When Cd4SSe2Te in P-4m2 is calculated with GAM, the volume is 31.9 Å³ per atom.